First-principles data

| formula | system | functional | remark | result |
|---|---|---|---|---|
| zinc-blende SiGe | substitutional Ir impurity at the Si site, ordered alloy, ground-state structure in each charge state | DFT-HSE06 | not checked against measurements | one third of the trace of the isotropic elastic dipole tensor, Tr(P)/3, in the +1 charge state with the Fermi energy at the valence-band edge (positive if the defect expands the lattice) -0.2 eV |
| vapor-phase conversion of CuCl into CuH(CH₃)Cl via CH₄ oxidative addition | - | transition-state theory with Eckart tunneling on ωB97M-V//ωB97X-D3(BJ) | this method missed its lab check on rates; needs a change of spin, so may be far slower; may be far slower at low pressure; a path in another spin may be far faster | log10 of the triplet-channel high-pressure limiting rate coefficient in cm³ molecule⁻¹ s⁻¹ at 100 °C -60.1; log10 of the triplet-channel high-pressure limiting rate coefficient in cm³ molecule⁻¹ s⁻¹ at 200 °C -49.7; log10 of the triplet-channel high-pressure limiting rate coefficient in cm³ molecule⁻¹ s⁻¹ at 300 °C -42.7; log10 of the triplet-channel high-pressure limiting rate coefficient in cm³ molecule⁻¹ s⁻¹ at 400 °C -37.8 |